Calculated properties

| compound | symmetry | method | remark | result |
|---|---|---|---|---|
| intermetallic TiLiAu | I4mm | DFT (PBEsol) | not the ground state | density 9.042 g cm⁻³; avg. NN distance rNN 2.696 Å; lattice constant a 3.297 Å; unit-cell edge length c 8.508 Å; average of the 10 shortest interatomic distances from the Li site 2.747 Å |
| NbMo3SSe7 | P3m1 | rVV10 | - | density 6.262 g cm⁻³; avg. NN distance rNN 2.565 Å; lattice constant a 3.375 Å; unit-cell edge length c 25.96 Å; average of the 6 shortest interatomic distances from the Nb site 2.613 Å |